* ordered Si0.5Ge0.25Sn0.25 [R3m, #160], uniaxially strained by +2.4% along [1-100]: PET-MAD-S 1.6 (machine-learned potential) energy relative to the unstrained cell 3.844 meV/atom, uniaxial stress, positive in tension 2.157 GPa
* W3S4Se2, free-standing 2D crystal, uniaxial ε = +3% along the shortest lattice translation: GFN1-xTB (tight binding) energy relative to the unstrained cell 8.577 meV/atom, uniaxial stress, positive in tension 2.913 N/m
* wurtzite InSb [P63mc, #186], ε_biax = -1% in the (0001) plane: AM05 energy relative to the unstrained cell 2.009 meV/atom, mean in-plane stress, positive in tension -0.924 GPa
* CaMgRb2F6 [Fm-3m, #225], +1% [001] uniaxial strain, lateral dimensions fixed: DFT (PBE) energy relative to the unstrained cell 0.276 meV/atom, uniaxial stress, positive in tension 0.987 GPa
* ordered Ba0.5Sr0.5ZrO3 [Fm-3m, #225], ε_biax = -1.6% in the (001) plane: rigid-ion Morse (force field) energy relative to the unstrained cell 10.81 meV/atom, mean in-plane stress, positive in tension -7.750 GPa
* trigonal Cs3Sb2Cl9 [P321, #150], ε_biax = -1.5% in the (11-20) plane: SevenNet-0+D3(BJ) (machine-learned potential) energy relative to the unstrained cell 0.767 meV/atom, mean in-plane stress, positive in tension -0.243 GPa
* KNa3Ga6 [I4mm], +1.5% biaxial strain in the (001) plane: DFT-LDA (remark: doubtful) energy relative to the unstrained cell 3.238 meV/atom
* 4H-SiC, ε_biax = +4.5% in the (0001) plane: DFT (PBE) energy relative to the unstrained cell 69.10 meV/atom, mean in-plane stress, positive in tension 21.45 GPa
* CaGa2S4 [Cccm, #66], uniaxially strained by -1.5% along [100]: DFT (PBEsol) energy relative to the unstrained cell 1.932 meV/atom, uniaxial stress, positive in tension -1.840 GPa
* IrNi5Cu2Al8 [Cmmm, #65], (001) biaxial strain, ε∥ = +2%, ε⊥ = 0: SevenNet-l3i5 (machine-learned potential) energy relative to the unstrained cell 10.48 meV/atom, mean in-plane stress, positive in tension 6.348 GPa
* FeSb2 [I4/mcm], +1% uniaxial strain along [001]: MACE-MPA-0 (machine-learned potential) energy relative to the unstrained cell 0.563 meV/atom, uniaxial stress, positive in tension 0.922 GPa
* R8 Ge [R-3], +2.4% biaxial strain in the (0001) plane: GFN1-xTB (tight binding) energy relative to the unstrained cell 9.285 meV/atom, mean in-plane stress, positive in tension 2.653 GPa